First-principles data

Q: What does RPA@r2SCAN give for TaP (tantalum monophosphide) (P-6m2)?
A: The energy relative to the I41md structure is 7.88 meV/atom.

Task: estimate the rev-vdW-DF2 result for the hafnium platinum oxide HfPtO<sub>4</sub> (Cmmm) (initialized in the P2/m phase).
Answer: energy relative to the I41md structure -17.98 meV/atom

Task: estimate the BEEF-vdW result for the europium copper arsenide EuCuAs (P-62m) (remark: doubtful: it includes the strain energy of another functional's geometry).
Answer: energy relative to the I41md structure 92.60 meV/atom